Calculated properties

tetragonal Mg5IrAg4 in P4/mmm by r²SCAN => avg. Bader vol. (Mg) 5.9 Å³, avg. Bader vol. (Ir) 28.9 Å³, avg. Bader vol. (Ag) 28.6 Å³
rhombohedral CsDyS2 in R-3m by r2SCAN+rVV10 => average Cs Bader charge 0.79 e, average Dy Bader charge 1.97 e, average S Bader charge -1.38 e
orthorhombic LaTaO4 by r2SCAN+SOC => valence-band spin-splitting energy 12 meV, spin splitting of the conduction band 52 meV, conduction-band spin-splitting coefficient α 0.46 eV Å
hexagonal CaAgSn in P-6m2 by r²SCAN => avg. Bader vol. (Ca) 14.6 Å³, avg. Bader vol. (Ag) 26.7 Å³, avg. Bader vol. (Sn) 32.4 Å³